Simulation summary

IrN (space group F-43m) by HSE → density of states within about 0.2 eV of the Fermi energy 0.507 states/eV per atom, ⟨vF⟩ 6.645 10⁵ m/s
ZrPdSi (space group P-62m, hexagonal) by WC → density of states within about 0.2 eV of the Fermi energy 0.431 states/eV per atom
MnIrNiAl (space group Pmmm, orthorhombic) by rMS-RPBEl → density of states within about 0.2 eV of the Fermi energy 0.358 states/eV per atom, ⟨vF⟩ 4.734 10⁵ m/s, spin polarization around the Fermi energy 28.99 %, maximum atom-resolved spin moment 3.588 μB
NbV5 (space group Cmmm) by r²SCAN → density of states within about 0.2 eV of the Fermi energy 1.612 states/eV per atom, Voigt–Reuss–Hill shear modulus 27.54 GPa, E_Hill 78.72 GPa, Poisson's ratio νH in the Hill approximation 0.429, longitudinal wave velocity of the polycrystalline aggregate 5.701 km/s, isotropic aggregate VS 2.010 km/s
La3Li2Sn2 (space group Immm, orthorhombic), biaxially strained by +1.2% in the (001) plane by AM05 → density of states within about 0.2 eV of the Fermi energy 0.997 states/eV per atom
Al5N2As2Sb (space group R3m, rhombohedral) by mTASK → density of states within about 0.2 eV of the Fermi energy 0.061 states/eV per atom
Zn8Si (space group I4/mmm) by vdW-DF (remark: doubtful: the k-mesh, or the interpolation on it, may be too coarse) → density of states within about 0.2 eV of the Fermi energy 0.270 states/eV per atom
TiPtGa (space group P63/mmc, hexagonal) by HSE → density of states within about 0.2 eV of the Fermi energy 0.330 states/eV per atom
CaCuTe2 (space group P4/mmm, tetragonal) by HSE → density of states within about 0.2 eV of the Fermi energy 0.441 states/eV per atom, ⟨vF⟩ 6.279 10⁵ m/s
LuNi5 (space group P6/mmm, hexagonal) by r2SCAN+SOC → density of states within about 0.2 eV of the Fermi energy 0.731 states/eV per atom, maximum atom-resolved spin moment 0.456 μB, maximum absolute site-resolved orbital moment m_orb 0.034 μB
MoW2Al6 (space group C222) by LDA → density of states within about 0.2 eV of the Fermi energy 0.700 states/eV per atom
Hf4CN3 (space group Cmmm) by WC → density of states within about 0.2 eV of the Fermi energy 0.268 states/eV per atom
PtZn8 (space group I4/mmm, tetragonal) by SOGGA11 → density of states within about 0.2 eV of the Fermi energy 0.303 states/eV per atom
Mn4GeC2As (space group P-6m2) by GGA-PBEsol → density of states within about 0.2 eV of the Fermi energy 0.611 states/eV per atom, spin polarization around the Fermi energy -28.62 %, maximum atom-resolved spin moment 1.784 μB, MAE (positive for easy axis) -0.016 meV per atom, E_MCA/V (easy axis positive) -0.236 MJ/m³, atomic orbital magnetic moment (most magnetic element) 0.004 μB
MoRhNi2 (space group P4/mmm) by r²SCAN → density of states within about 0.2 eV of the Fermi energy 0.835 states/eV per atom, ⟨vF⟩ 3.003 10⁵ m/s, spin polarization around the Fermi energy 43.10 %, Voigt–Reuss–Hill shear modulus 101.6 GPa, E_Hill 269.4 GPa, elastic constant C11 375.6 GPa
Ti3Co4 (space group I4/mmm, tetragonal) by PBEsol+SOC → density of states within about 0.2 eV of the Fermi energy 1.244 states/eV per atom, maximum atom-resolved spin moment 1.396 μB, maximum absolute site-resolved orbital moment m_orb 0.068 μB